Computed values

crystal  space group  method  result
Pd6AlTe  P4/mmm  r2SCAN meta-GGA  density of states at the Fermi level with spin-orbit coupling 0.45 per eV per atom
Zr3Sc2Sb3  P63/mcm, hexagonal  r2SCAN meta-GGA  density of states at the Fermi level with spin-orbit coupling 0.81 per eV per atom
ZnPt6Y2B  R-3m, rhombohedral  r2SCAN meta-GGA  density of states at the Fermi level with spin-orbit coupling 0.36 per eV per atom; cohesion energy calculated with SO coupling 5.59 eV per atom
TaBaTeO6  P-31c, trigonal  r2SCAN meta-GGA  density of states at the Fermi level with spin-orbit coupling 0.26 per eV per atom
Sn4Ga3MgBa2  P-4m2, tetragonal  r2SCAN meta-GGA  density of states at the Fermi level with spin-orbit coupling 0.29 per eV per atom
Ca2AgOsO6  R3  r2SCAN meta-GGA  density of states at the Fermi level with spin-orbit coupling 0.36 per eV per atom
Mg6PdAu2  P-3m1  r2SCAN meta-GGA  density of states at the Fermi level with spin-orbit coupling 0.30 per eV per atom
HfAg3Br8  C222, orthorhombic  r2SCAN+rVV10  density of states at the Fermi level with spin-orbit coupling 0.41 per eV per atom